{"formula": "OsCs2O5", "sg": "Fmm2", "xc": "DFT-HSE06", "computed E_gap [eV]": 3.09}